HSE06+D3(BJ) gives In2SSe2 (C2/m) (remark: doubtful: it includes the strain energy of another functional's geometry) an energy of formation of -0.63 eV/atom.

r2SCAN+SOC gives a Ta5Rh4Pd(101) slab (P4/mmm) (11.2 Å thick layer) a density of states within about 0.2 eV of the Fermi level of 0.784 states/eV per atom.

r²SCAN predicts that a neutral vacancy on the oxygen sublattice (VO) (2-fold site) in strontium pyroniobate (C2/m) (33-site supercell, all Δμ = 0 relative to the elemental phases) has a defect formation energy of 5.80 eV.

DFT-LDA gives neutral interstitial aluminum (Al(i)) in In2AlSb3 (Pmmn) (24-site supercell, all Δμ = 0 relative to the elemental phases) a defect formation energy of 0.68 eV.

GGA-PBEsol gives a neutral vacancy on the gold sublattice (VAu) (site 3 of 3) in Au5Ag6Cu (Immm) (36-site supercell, all Δμ = 0 relative to the elemental phases) a defect formation energy of 1.21 eV.

GGA-PBEsol gives Zn2Sn2P3Sb (C2) a shear modulus (Hill average) of 35.39 GPa, a Young's modulus (Hill average) of 89.82 GPa and a Poisson's ratio (Hill average) of 0.269.

r2SCAN+rVV10 predicts that Na2FeSe2 (Ibam) (remark: not the ground state) has a largest spin moment on one atom of 3.390 μB.

r²SCAN predicts that dihafnium sulfide (P-3m1) has a lattice constant a of 3.428 Å, a lattice constant c of 5.689 Å, a density of 11.16 g/cm³, a mean distance to the nearest neighbour of 2.591 Å and a shortest distance between two atoms of 2.591 Å. In the lab, Hf2S (P63/mmc) shows a density of 11 g/cm³ (x-ray).

WC predicts that a Ga5PAs3Sb(11-20) slab (R3m) (6.1 Å thick layer) has an electron affinity of 4.72 eV.

r2SCAN+D3(BJ) gives MoWS2Se2 (P2/m) an onset of strong absorption (10 per μm) of 1.867 eV, a reflectance at 589 nm of 38.78 %, a refractive index at 589 nm of 4.239, an extinction coefficient at 589 nm of 0.501, a refractive index at 193 nm of 1.740 and an extinction coefficient at 193 nm of 2.288.

HSE gives neutral interstitial nitrogen (N(i)) in IrCo6Pt (P-6m2) (simulation box of 24 atoms) (remark: doubtful: the cells may be in different spin or electronic states, so their differences needn't come from the stated change) a net spin moment of the cell of 40.55 μB.

HSE predicts that silicon at the antimony position (SiSb) in AgCuSb (P4/nmm) (1 in every 8 substituted) (remark: doubtful: it includes the strain energy of another functional's geometry) has a substitution energy of 0.81 eV.

GGA-PBEsol predicts that a La4AgAl(110) slab (P4/mmm) (5.4 Å thick layer) has a work function of 3.21 eV.

r²SCAN gives hafnium at the zirconium position (HfZr) in ZrCuAl (Imma) (doped with 8.33% hafnium) a lattice constant a of 5.108 Å, a lattice constant b of 5.241 Å, a lattice constant c of 7.233 Å, a mean distance from the doped site to its 16 nearest neighbours of 3.048 Å and a change in volume per atom of -0.227 %.

r²SCAN predicts that a Sr2Ag2Ga(010) slab (C2/c) (12.1 Å thick layer) has a mean distance to the nearest neighbour of 2.909 Å, a distance between the film's outermost nuclei of 10.92 Å and a shortest distance between two atoms of 2.627 Å.

r2SCAN+SOC gives a neutral vacancy on the zirconium sublattice (VZr) (13-fold site) in Zr6MnSn2 (P-62m) (27-site supercell, all Δμ = 0 relative to the elemental phases) (remark: doubtful: it includes the strain energy of another functional's geometry) a defect formation energy of 2.51 eV.